Calculated properties

[r²SCAN+rVV10] vacuum-separated Hf0.5Zr0.5O2 (010) slab containing 6 cation layers and constructed from the monoclinic structure (space group P21/c), Hf and Zr in alternate planes, with 2 HCl taken up on each face per 27 Å² cell (remark: not checked against measurements): average bond length in cation layer 1 from the surface (averaged over both surfaces) = 2.204 angstrom, average bond length in cation layer 2 from the surface (averaged over both surfaces) = 2.138 angstrom, average bond length in cation layer 3 from the surface (averaged over both surfaces) = 2.135 angstrom
[r²SCAN+rVV10] a free-standing (010) film of 5 cation layers cut from monoclinic (P21/c) HfO2, bare (remark: not checked against measurements; it may have no barrier to the lower form; only metastable): average bond distance in metal layer 1 counting from the face with the higher vacuum energy = 2.078 angstrom, average bond distance in metal layer 2 counting from the face with the higher vacuum energy = 2.128 angstrom, average bond distance in metal layer 3 counting from the face with the higher vacuum energy = 2.123 angstrom, average bond distance in metal layer 4 counting from the face with the higher vacuum energy = 2.122 angstrom, average bond distance in metal layer 5 counting from the face with the higher vacuum energy = 2.051 angstrom